Q: What does r2SCAN on HSE06 geometries give for a defect pair of substitutional Ge and a Cu interstitial defect (Ge(Si)–Cu(i)) in diamond cubic elemental silicon (#227) (charge 0, spin 1/2, about C2v symmetry, nucleus: Si with 3 Si at 2.35 to 2.38 Å, 1 Ge at 2.44 Å and 1 Cu at 2.45 Å, 2.45 Å from the atom with the most spin, mean of 2 alike) (remark: probably depends on the cell's size)?
A: The Voronoi spin population of the atom is 0.016 electrons.

Q: What does r2SCAN on HSE06 geometries give for an Au-for-Si substitution (Au(Si)) in 3C-carborundum (3C polytype, charge -1, spin 1, about C3v symmetry, nucleus: C with 3 Si at 1.83 to 1.85 Å and 1 Au at 2.14 Å, 2.14 Å from the atom with the most spin, mean of 3 alike) (remark: the ground state is unsure)?
A: The Voronoi spin population of the atom is 0.318 electrons.

Q: What does HSE06 hybrid DFT give for F on O's site next to S on O's site in monoclinic HfO2 (P21/c) (charge 0, spin 1/2, on the O site with 3 Hf at a mean 2.08 Å and the O site with 3 Hf at a mean 2.08 Å, about C1 symmetry, nucleus: Hf with 7 O at 2.05 to 2.27 Å, 3.49 Å from the atom with the most spin) (remark: this charge is never the stable one)?
A: The Voronoi spin population of the atom is 0.012 electrons and the integrated d spin density inside the atomic PAW sphere is 0.012 electrons.